Computed values

formula  case  functional  remark  result
amorphous In-Ga-Zn oxide (In:Ga:Zn = 2:1:2)  O atom (bonded to 2 In, 1 Ga and 1 Zn; 3.42 Å from the defect) at an O vacancy holding one H (charge -1; as H on metal; the missing O was bonded to 3 In and 1 Zn; nearest metals In at 1.8 Å, In at 2.2 Å, Zn at 2.2 Å, In at 2.3 Å and Zn at 3.7 Å)  LAK on r²SCAN geometries  such values missed their lab check; a learned potential made the glass; it may ionize in a larger cell; metals trap two of the electrons, and in HSE06 such forms are almost never as stable as charge +1  quadrupole coupling C_Q of ¹⁷O -2.17 MHz
amorphous In-Ga-Zn oxide (In:Ga:Zn = 1:2:1)  nearest metal to an H on metal at interstitial H (charge -1)  r²SCAN ΔSCF  not checked against measurements; a learned potential made the glass; most sites include a lasting rearrangement of the glass; most sites probably have a lower form  scatter (1σ) of the core-level Ga 2p binding-energy shift (over 15 sites where that is Ga) 0.32 eV; scatter (1σ) of the core-level Zn 2p binding-energy shift (over 12 sites where that is Zn) 0.27 eV